gas-phase abstraction Pt(MeCp)(CH3)3 + F → Pt(MeCp)(CH2)(CH3)2 + HF | collision theory for hard spheres 5 Å across (remark: not checked against measurements; no saddle was found, and the real rate may be far lower) | upper bound on log10(k∞/cm³ molecule⁻¹ s⁻¹) at 100 °C -9.3 | upper bound on log10(k∞/cm³ molecule⁻¹ s⁻¹) at 200 °C -9.2 | upper bound on log10(k∞/cm³ molecule⁻¹ s⁻¹) at 300 °C -9.2 | upper bound on log10(k∞/cm³ molecule⁻¹ s⁻¹) at 400 °C -9.2
the gas-phase ligand exchange HfCl4 + Ga(CH3)3 → Hf(CH3)Cl3 + Ga(CH3)2Cl | collision-limit rate theory on PBE0-D3(BJ)//ωB97X-D3(BJ) (remark: not checked against measurements; no saddle was found, and the real rate may be far lower) | upper bound on log10(k∞/cm³ molecule⁻¹ s⁻¹) at 100 °C -13.2 | upper bound on log10(k∞/cm³ molecule⁻¹ s⁻¹) at 200 °C -12.2 | upper bound on log10(k∞/cm³ molecule⁻¹ s⁻¹) at 300 °C -11.5 | upper bound on log10(k∞/cm³ molecule⁻¹ s⁻¹) at 400 °C -10.9
protonolysis reaction HfF4(g) + CH3CH2OH(g) → Hf(CH3CH2O)F3(g) + HF(g) | collision-limit rate theory on PBE0-D3(BJ)//ωB97X-D3(BJ) (remark: the same calculation in ωB97M-V missed its lab check on rates; no saddle was found, and the real rate may be far lower) | upper bound on log10(k∞/cm³ molecule⁻¹ s⁻¹) at 100 °C -13.0 | upper bound on log10(k∞/cm³ molecule⁻¹ s⁻¹) at 200 °C -12.2 | upper bound on log10(k∞/cm³ molecule⁻¹ s⁻¹) at 300 °C -11.8 | upper bound on log10(k∞/cm³ molecule⁻¹ s⁻¹) at 400 °C -11.4
protonolysis reaction Al(NH2)F2(g) + NH3(g) → Al(NH2)2F(g) + HF(g) | collision-limit rate theory on CCSD(T)//ωB97X-D3(BJ) (remark: the same calculation in ωB97M-V missed its lab check on rates; no saddle was found, and the real rate may be far lower; the pair may be trapped as a complex) | upper bound on log10(k∞/cm³ molecule⁻¹ s⁻¹) at 100 °C -22.3 | upper bound on log10(k∞/cm³ molecule⁻¹ s⁻¹) at 200 °C -19.5 | upper bound on log10(k∞/cm³ molecule⁻¹ s⁻¹) at 300 °C -17.6 | upper bound on log10(k∞/cm³ molecule⁻¹ s⁻¹) at 400 °C -16.3
gas-phase insertion reaction of GeH2 with WOCl4 giving WO(GeH2Cl)Cl3 | collision theory for hard spheres 5 Å across (remark: not checked against measurements; no saddle was found, and the real rate may be far lower; may be far slower at low pressure) | upper bound on log10(k∞/cm³ molecule⁻¹ s⁻¹) at 100 °C -9.5 | upper bound on log10(k∞/cm³ molecule⁻¹ s⁻¹) at 200 °C -9.5 | upper bound on log10(k∞/cm³ molecule⁻¹ s⁻¹) at 300 °C -9.5 | upper bound on log10(k∞/cm³ molecule⁻¹ s⁻¹) at 400 °C -9.4
the gas-phase ligand exchange HfH(CH3O)3 + BH3 → HfH2(CH3O)2 + BH2OCH3 | collision-limit rate theory on PW6B95-D3(BJ)//ωB97X-D3(BJ) (remark: not checked against measurements; no saddle was found, and the real rate may be far lower; the pair may be trapped as a complex) | upper bound on log10(k∞/cm³ molecule⁻¹ s⁻¹) at 100 °C -11.7 | upper bound on log10(k∞/cm³ molecule⁻¹ s⁻¹) at 200 °C -10.7 | upper bound on log10(k∞/cm³ molecule⁻¹ s⁻¹) at 300 °C -10.1 | upper bound on log10(k∞/cm³ molecule⁻¹ s⁻¹) at 400 °C -9.7
gas-phase insertion reaction of SiF2 with MoI4 giving Mo(SiF2I)I3 | collision theory for hard spheres 5 Å across (remark: not checked against measurements; no saddle was found, and the real rate may be far lower; may be far slower at low pressure) | upper bound on log10(k∞/cm³ molecule⁻¹ s⁻¹) at 100 °C -9.5 | upper bound on log10(k∞/cm³ molecule⁻¹ s⁻¹) at 200 °C -9.5 | upper bound on log10(k∞/cm³ molecule⁻¹ s⁻¹) at 300 °C -9.5 | upper bound on log10(k∞/cm³ molecule⁻¹ s⁻¹) at 400 °C -9.4
protonolysis reaction Sc(CH3O)Br2(g) + CH3OH(g) → Sc(CH3O)2Br(g) + HBr(g) | collision-limit rate theory on r2SCAN-D4//ωB97X-D3(BJ) (remark: the same calculation in ωB97M-V missed its lab check on rates; no saddle was found, and the real rate may be far lower; the pair may be trapped as a complex) | upper bound on log10(k∞/cm³ molecule⁻¹ s⁻¹) at 100 °C -14.1 | upper bound on log10(k∞/cm³ molecule⁻¹ s⁻¹) at 200 °C -13.2 | upper bound on log10(k∞/cm³ molecule⁻¹ s⁻¹) at 300 °C -12.6 | upper bound on log10(k∞/cm³ molecule⁻¹ s⁻¹) at 400 °C -12.2